Simulation summary

1. Zn4Be3Se3Te4 (space group No. 160): vdW-DF2 calculated smallest direct gap 0.730 eV